ZrHf₂S₆ (Immm, No. 71) was studied in r2SCAN, where its density of electronic states g(E) within roughly 0.2 eV on either side of the Fermi level equals 0.091 states/eV per atom.
KAgCl2 (P-3m1) was studied in PW91, where its E_f equals -1.33 eV per atom.